Calculated properties

Q: What does r2SCAN give for monoclinic gallium(III) sulfide?
A: The mean Bader charge (Ga) is 1.31 e and the mean Bader charge (S) is -0.87 e.